| Formula | Space group | expt. | Functional | Remark | Result |
|---|---|---|---|---|---|
| SrGeAs<sub>2</sub>O<sub>8</sub> | C2/m, no. 12 | - | r2SCAN | - | first-order pressure coefficient of the electronic gap 56.0 meV/GPa; calculated band-gap deformation potential dE_g/d ln V -3.61 eV; calculated slope of the minimum direct gap vs. ln(V/V<sub>0</sub>) -2.63 eV; bulk modulus B 64.4 GPa |
| ZnS | P3m1, no. 156 | ZnS (phase not stated): pressure slope of the gap 63.5 meV/GPa (linear coefficient); ZnS (sphalerite, F-43m): bulk modulus 76.5 GPa | r2SCAN | - | first-order pressure coefficient of the electronic gap 59.1 meV/GPa; calculated band-gap deformation potential dE_g/d ln V -4.64 eV; calculated slope of the minimum direct gap vs. ln(V/V<sub>0</sub>) -4.64 eV; bulk modulus B 78.5 GPa |
| SnMgBaAs<sub>2</sub> | Cmc2<sub>1</sub>, no. 36 | - | r2SCAN+rVV10 | - | first-order pressure coefficient of the electronic gap -2.3 meV/GPa; calculated band-gap deformation potential dE_g/d ln V 0.09 eV; calculated slope of the minimum direct gap vs. ln(V/V<sub>0</sub>) -1.27 eV; bulk modulus B 37.9 GPa |
| FeSrF<sub>5</sub> | C2/c, no. 15 | - | r2SCAN+U | - | first-order pressure coefficient of the electronic gap -2.6 meV/GPa; calculated band-gap deformation potential dE_g/d ln V 0.17 eV; calculated slope of the minimum direct gap vs. ln(V/V<sub>0</sub>) 0.17 eV; volume scaling exponent of the magnetic moment 0.02; bulk modulus B 66.7 GPa |
| C<sub>6</sub>H<sub>12</sub>N<sub>2</sub>O<sub>4</sub>Pd | P-1, no. 2 | - | r2SCAN+rVV10 | - | first-order pressure coefficient of the electronic gap -43.5 meV/GPa; calculated band-gap deformation potential dE_g/d ln V 0.74 eV; calculated slope of the minimum direct gap vs. ln(V/V<sub>0</sub>) 0.70 eV; bulk modulus B 17.1 GPa |
| Zn(HSeO3)2·2H2O | P21/c | - | r2SCAN+rVV10 | - | first-order pressure coefficient of the electronic gap 10.0 meV/GPa; calculated band-gap deformation potential dE_g/d ln V -0.24 eV; bulk modulus B 23.7 GPa |
| CuV(PO4)2 | P21/m | - | r2SCAN | - | first-order pressure coefficient of the electronic gap -22.6 meV/GPa; calculated band-gap deformation potential dE_g/d ln V 1.09 eV; calculated slope of the minimum direct gap vs. ln(V/V<sub>0</sub>) 0.97 eV; volume scaling exponent of the magnetic moment -0.01; bulk modulus B 48.3 GPa |
| CuK<sub>2</sub>Br<sub>4</sub> | P4/mmm, no. 123 | - | r2SCAN+rVV10 | - | first-order pressure coefficient of the electronic gap -50.9 meV/GPa; calculated band-gap deformation potential dE_g/d ln V 0.70 eV; calculated slope of the minimum direct gap vs. ln(V/V<sub>0</sub>) 0.49 eV; volume scaling exponent of the magnetic moment 0.34; bulk modulus B 13.8 GPa |
| Ga3BN4 | Cm | - | r2SCAN | - | first-order pressure coefficient of the electronic gap 24.7 meV/GPa; calculated band-gap deformation potential dE_g/d ln V -5.36 eV; calculated slope of the minimum direct gap vs. ln(V/V<sub>0</sub>) -5.36 eV; bulk modulus B 217 GPa |
| Ca<sub>2</sub>TeO<sub>5</sub> | C2/c, no. 15 | - | r2SCAN | - | first-order pressure coefficient of the electronic gap 50.4 meV/GPa; calculated band-gap deformation potential dE_g/d ln V -6.04 eV; calculated slope of the minimum direct gap vs. ln(V/V<sub>0</sub>) -6.38 eV; bulk modulus B 120 GPa |
| WCrSr<sub>2</sub>O<sub>6</sub> | I4/mmm, no. 139 | - | r2SCAN+U | - | first-order pressure coefficient of the electronic gap -11.8 meV/GPa; calculated band-gap deformation potential dE_g/d ln V 2.14 eV; calculated slope of the minimum direct gap vs. ln(V/V<sub>0</sub>) 1.96 eV; volume scaling exponent of the magnetic moment 0.33; bulk modulus B 182 GPa |
| Ni<sub>5</sub>Mg<sub>3</sub>O<sub>8</sub> | R-3m, no. 166 | - | r2SCAN+U | - | first-order pressure coefficient of the electronic gap 4.0 meV/GPa; calculated band-gap deformation potential dE_g/d ln V -0.77 eV; volume scaling exponent of the magnetic moment 0.05; bulk modulus B 191 GPa |
| FeMgP<sub>2</sub>O<sub>7</sub> | P-1, no. 2 | - | r2SCAN+U | - | first-order pressure coefficient of the electronic gap 20.4 meV/GPa; calculated band-gap deformation potential dE_g/d ln V -0.98 eV; calculated slope of the minimum direct gap vs. ln(V/V<sub>0</sub>) -1.01 eV; volume scaling exponent of the magnetic moment 0.01; bulk modulus B 48.0 GPa |
| LiBH<sub>4</sub>·H<sub>2</sub>O | P2<sub>1</sub>/c, no. 14 | - | r2SCAN+rVV10 | - | first-order pressure coefficient of the electronic gap 148 meV/GPa; calculated band-gap deformation potential dE_g/d ln V -1.91 eV; calculated slope of the minimum direct gap vs. ln(V/V<sub>0</sub>) -2.56 eV; bulk modulus B 12.9 GPa |
| Cs2La2CeSe6 | C2/m | - | r2SCAN+rVV10 | - | first-order pressure coefficient of the electronic gap 47.9 meV/GPa; calculated band-gap deformation potential dE_g/d ln V -1.33 eV; calculated slope of the minimum direct gap vs. ln(V/V<sub>0</sub>) -1.35 eV; bulk modulus B 27.8 GPa |
| C<sub>5</sub>H<sub>10</sub>ErNO<sub>8</sub> | P2<sub>1</sub>, no. 4 | - | r2SCAN+rVV10 | 4f levels left out | first-order pressure coefficient of the electronic gap -69.1 meV/GPa; calculated band-gap deformation potential dE_g/d ln V 2.94 eV; calculated slope of the minimum direct gap vs. ln(V/V<sub>0</sub>) 3.05 eV; bulk modulus B 42.5 GPa |
| TaNaCl<sub>6</sub> | P2<sub>1</sub>/c, no. 14 | - | r2SCAN+rVV10 | - | first-order pressure coefficient of the electronic gap -44.3 meV/GPa; calculated band-gap deformation potential dE_g/d ln V 0.63 eV; calculated slope of the minimum direct gap vs. ln(V/V<sub>0</sub>) 0.29 eV; bulk modulus B 14.2 GPa |
| OsK<sub>2</sub>COBr<sub>5</sub> | Pnma, no. 62 | - | r2SCAN+rVV10 | - | first-order pressure coefficient of the electronic gap -77.2 meV/GPa; calculated band-gap deformation potential dE_g/d ln V 1.30 eV; calculated slope of the minimum direct gap vs. ln(V/V<sub>0</sub>) 1.30 eV; volume scaling exponent of the magnetic moment 0.06; bulk modulus B 16.9 GPa |
| Mn2PS6 | P-31m | - | r2SCAN+rVV10 | - | first-order pressure coefficient of the electronic gap 11.0 meV/GPa; calculated band-gap deformation potential dE_g/d ln V -0.32 eV; calculated slope of the minimum direct gap vs. ln(V/V<sub>0</sub>) -0.36 eV; volume scaling exponent of the magnetic moment 0.28; bulk modulus B 29.2 GPa |
| Cs<sub>2</sub>ZnN<sub>12</sub> | Pca2<sub>1</sub>, no. 29 | - | r2SCAN | - | first-order pressure coefficient of the electronic gap 15.2 meV/GPa; calculated band-gap deformation potential dE_g/d ln V -0.18 eV; calculated slope of the minimum direct gap vs. ln(V/V<sub>0</sub>) -0.21 eV; bulk modulus B 11.6 GPa |
| Ni<sub>4</sub>Bi<sub>3</sub>LaO<sub>12</sub> | P1, no. 1 | - | r2SCAN+U | - | first-order pressure coefficient of the electronic gap -10.9 meV/GPa; calculated band-gap deformation potential dE_g/d ln V 1.41 eV; calculated slope of the minimum direct gap vs. ln(V/V<sub>0</sub>) 1.02 eV; volume scaling exponent of the magnetic moment 0.12; bulk modulus B 129 GPa |
| Hg<sub>2</sub>Sb<sub>2</sub>O<sub>7</sub> | Fd-3m, no. 227 | - | r2SCAN | - | first-order pressure coefficient of the electronic gap 31.8 meV/GPa; calculated band-gap deformation potential dE_g/d ln V -5.65 eV; calculated slope of the minimum direct gap vs. ln(V/V<sub>0</sub>) -5.29 eV; bulk modulus B 178 GPa |
| MnTi2O5 | Cmcm | - | r2SCAN+U | - | first-order pressure coefficient of the electronic gap -18.8 meV/GPa; calculated band-gap deformation potential dE_g/d ln V 3.35 eV; calculated slope of the minimum direct gap vs. ln(V/V<sub>0</sub>) 3.33 eV; volume scaling exponent of the magnetic moment 0.08; bulk modulus B 178 GPa |
| ThSe<sub>2</sub> | Pnma, no. 62 | - | r2SCAN+rVV10 | - | first-order pressure coefficient of the electronic gap -51.8 meV/GPa; calculated band-gap deformation potential dE_g/d ln V 4.51 eV; calculated slope of the minimum direct gap vs. ln(V/V<sub>0</sub>) 4.51 eV; bulk modulus B 87.0 GPa |